crystal	space group	case	functional	DOS within ~0.4 eV of EF [states/eV per atom]	spin polarization around the Fermi energy [%]	total spin moment per cell [μ_B]	largest single-site spin moment (m_max) [μ_B]
intermetallic ScFe₅Ga₇	Cm	neutral point defect Sc_Ga (next to 5 Fe, 5 Ga and 2 Sc), supercell of 26 atoms	r2SCAN+rVV10	0.453	-14.12	21.03	2.679